Compound	Symmetry	experiment	Method	Formation energy [eV/atom]
zinc blende BN	-	formation enthalpy -266.1 kJ/mol (cubic (c-BN), 298 K)	DFT (LDA)	-1.60
Fe₂SeTe	P6̄m2	-	DFT-PBE	0.02